| Crystal | Symmetry | System | Method | Result | experiment |
|---|---|---|---|---|---|
| pyrite-type RuO$_{2}$ | - | - | DFT (PBEsol) | bulk modulus 314 GPa | bulk modulus = 399 GPa (cubic Pa-3) |
| VNi9Al2 | P4/mmm | - | DFT (PBE) | volume 11.2 Å³/atom | - |
| In$_{4}$Ga$_{2}$Se$_{5}$S | - | 2D sheet, -1.5% in-plane biaxial strain | DFT (PBEsol) | mean electron mass 0.19 m_e | - |
| Ga2CS | R3m | +2% uniaxial strain along [0001] | DFT (PBEsol) | volume 16.5 Å³/atom | - |
| monoclinic SnGe$_{5}$N$_{8}$ | Pm, #6 | - | DFT (PBEsol) | mean electron mass 0.22 m_e | - |
| orthorhombic PbGeSSe | Pmc2$_{1}$, #26 | biaxial ε$_{∥}$ = -0.5%, (010) plane | DFT (PBEsol) | volume 23.4 Å³/atom | - |
| orthorhombic Na$_{2}$AgCuO$_{4}$ | Amm2, #38 | biaxial ε$_{∥}$ = +1.5%, (100) plane | DFT (PBE) | longest distance from Na to its first shell of neighbours 2.638 Å; strain normal to the (100) plane -0.302 % | - |
| monoclinic ScBN$_{2}$ | Cm, #8 | (100) in-plane biaxial strain of +2.4%, no out-of-plane cell relaxation | DFT (PBEsol) | energy relative to the unstrained cell 15.63 meV/atom; mean in-plane stress, positive in tension 10.50 GPa | - |